First-principles data

With transition-state theory on optB88-vdW//r2SCAN+rVV10, we obtain for the reaction Ru(tmm)(CO)3 → Ru(tmm)(CO)2* + CO (Ru(tmm)(CO)3 = tricarbonyl(trimethylenemethane)ruthenium) on hydroxylated monoclinic ZrO2(-111), with 4.5 bridging OH per nm² (1.33 nm² cell, gas at 10 Pa) (remark: r2SCAN+rVV10 missed its lab check on sticking probabilities) a Arrhenius activation energy of the reaction from the adsorbed state (250 °C) of 1.42 eV, a log10 of the rate constant of the reaction from the adsorbed state in s⁻¹ (250 °C) of -1.0, a log10 of the reverse rate constant in s⁻¹ (250 °C) of 10.1 and a log10 of the reaction probability per collision (250 °C) of -11.7.